Calculated properties

r2SCAN+rVV10 gives orthorhombic YF3 (101) deposited on monoclinic La2SiO5 (100) a work of separation of 1.14 J/m², a shortest film–substrate distance of 2.23 Å and an interface dipole potential of 1.65 eV.
r2SCAN+rVV10 predicts that cubic ZrC (100) deposited on cubic Po (100) has a work of separation of 0.864 J/m², a shortest film–substrate distance of 3.27 Å and a contact potential difference Φ(ZrC) − Φ(Po) of -0.474 eV.
r2SCAN gives Sr on Si(001) an interfacial energy per unit area (γ_int) of -0.511 J/m².
r2SCAN+rVV10 gives cubic CaO (100) deposited on cubic Ge (110), fit 2 a work of separation of 0.642 J/m², a shortest film–substrate distance of 1.88 Å and an interface dipole potential of -1.96 eV.
r2SCAN+rVV10 with HSE06 band edges gives a cubic DyH2 (110) contact on orthorhombic YAlO3 (100) (remark: this method failed a lab check: a barrier's change between two metals on one substrate; 4f levels left out) an n-type Schottky barrier height of 2.09 eV and a p-type Schottky barrier height of 5.26 eV.
r2SCAN+rVV10 predicts that cubic CdTe (111)B deposited on hexagonal MoTe2 (0001) has a work of separation of 0.348 J/m², a shortest film–substrate distance of 2.85 Å and an interface dipole potential of 0.464 eV.
r2SCAN+rVV10 gives tetragonal V3B2 (110) deposited on cubic Lu2O3 (110) (remark: this method failed a lab check: work of separation) a work of separation of 2.09 J/m².
r2SCAN+rVV10 with HSE06 band edges predicts that a hexagonal Ti3AlC2 (0001) contact on cubic MgO (100) (remark: this method failed a lab check: a barrier's change between two metals on one substrate) has an n-type Schottky barrier height of 2.21 eV and a p-type Schottky barrier height of 4.48 eV.